First-principles data

compound, symmetry, system, method, lowest optical phonon at the zone centre (negative if imaginary) [cm⁻¹]
SnSi4C5, P3m1, +1.6% biaxial strain in the (0001) plane, GFN1-xTB (tight binding), 87.46
hexagonal tin monocarbide, "P6_3mc, #186", -, DFT-PBEsol, 75.14